Simulation summary

| formula | symmetry | theory | result |
|---|---|---|---|
| tetragonal GaMnCu2S4 | I-42m | r²SCAN | ε″ (interband, 3 eV) 3.3; ε″ (interband, 5 eV) 4.7 |
| orthorhombic Co2Ca3Ge7 | Cmmm | r²SCAN | ε″ (interband, 3 eV) 16; ε″ (interband, 5 eV) 7.9 |
| orthorhombic Sn2Ti5P2 | Cmce | r²SCAN | ε″ (interband, 3 eV) 14; ε″ (interband, 5 eV) 12 |
| orthorhombic Al2Mg3Sc2 | Cmmm | r²SCAN | ε″ (interband, 3 eV) 8.0; ε″ (interband, 5 eV) 6.9 |
| monoclinic Ir3La4 | C2/m | r²SCAN | ε″ (interband, 0.5 eV) 34; ε″ (interband, 0.75 eV) 22; ε″ (interband, 1 eV) 24; ε″ (interband, 1.25 eV) 23; ε″ (interband, 1.5 eV) 17; ε″ (interband, 2 eV) 14 |
| cubic Zn7Nb | Fm-3m | r²SCAN | ε″ (interband, 0.5 eV) 49; ε″ (interband, 0.75 eV) 35; ε″ (interband, 1 eV) 28; ε″ (interband, 1.25 eV) 23; ε″ (interband, 1.5 eV) 19; ε″ (interband, 2 eV) 15 |
| YFe3Ga2 | P6/mmm | r²SCAN | ε″ (interband, 0.5 eV) 48; ε″ (interband, 0.75 eV) 38; ε″ (interband, 1 eV) 30; ε″ (interband, 1.25 eV) 32; ε″ (interband, 1.5 eV) 26; ε″ (interband, 2 eV) 17 |
| TbCoSi2 | Cmcm | r²SCAN | ε″ (interband, 0.5 eV) 42; ε″ (interband, 0.75 eV) 33; ε″ (interband, 1 eV) 21; ε″ (interband, 1.25 eV) 16; ε″ (interband, 1.5 eV) 14; ε″ (interband, 2 eV) 10 |
| Mg3Ag4Sn2 | C2/m | r²SCAN | ε″ (interband, 3 eV) 12; ε″ (interband, 5 eV) 3.1 |
| ScAuAl2 | P4/mmm | r²SCAN | ε″ (interband, 3 eV) 12; ε″ (interband, 5 eV) 10 |
| rhombohedral Sn4Pt2Cr | R-3m | r²SCAN | ε″ (interband, 3 eV) 14; ε″ (interband, 5 eV) 7.8 |
| cubic GaPdCoHf | F-43m | r²SCAN | ε″ (interband, 3 eV) 13; ε″ (interband, 5 eV) 15 |
| orthorhombic Zn5Au6Ni | Immm | r²SCAN | ε″ (interband, 0.5 eV) 79; ε″ (interband, 0.75 eV) 40; ε″ (interband, 1 eV) 34; ε″ (interband, 1.25 eV) 31; ε″ (interband, 1.5 eV) 24; ε″ (interband, 2 eV) 12 |
| orthorhombic AlMgGe | Pnma | r²SCAN | ε″ (interband, 0.5 eV) 64; ε″ (interband, 0.75 eV) 66; ε″ (interband, 1 eV) 50; ε″ (interband, 1.25 eV) 37; ε″ (interband, 1.5 eV) 30; ε″ (interband, 2 eV) 23 |
| tetragonal Pd2Ni5Cr | I4/mmm | r²SCAN | ε″ (interband, 0.5 eV) 120; ε″ (interband, 0.75 eV) 80; ε″ (interband, 1 eV) 56; ε″ (interband, 1.25 eV) 52; ε″ (interband, 1.5 eV) 40; ε″ (interband, 2 eV) 25 |
| rhombohedral ordered PtTe0.5Se0.5 | R3m | r2SCAN+rVV10 | ε″ (interband, 3 eV) 8.4; ε″ (interband, 5 eV) 6.5 |